Computed values

When CaCuO2 [P4/mmm] is calculated with r2SCAN+U+rVV10, the magnetic moment is 0.0 μB per atom.

We ran HSE06+D3 on YBO$_{3}$ [P2$_{1}$2$_{1}$2$_{1}$] and found that its magnetic moment is 0.0 μB per atom.

When Al$_{2}$GeTe [I-42d] is calculated with HSE06 hybrid DFT, the magnetic moment is 0.0 μB per atom.

When calcium phosphide (CaP) [Fm-3m] is calculated with r2SCAN meta-GGA (remark: the magnetic order is undecided), the magnetic moment is 0.0 μB per atom.

When cadmium beryllium selenide (Cd$_{3}$BeSe$_{4}$) [P-43m] is calculated with r2SCAN+rVV10, the magnetic moment is 0.0 μB per atom.

When PtGe3O8 [Cmmm] is calculated with HSE06 hybrid DFT, the magnetic moment is 0.0 μB per atom.

We ran HSE06 hybrid DFT on cesium palladium telluride (Cs$_{2}$Pd$_{3}$Te$_{4}$) [Fmmm] and found that its magnetic moment is 0.0 μB per atom.

When tetragonal BaWO$_{4}$ is calculated with r2SCAN+U, the magnetic moment is 0.0 μB per atom.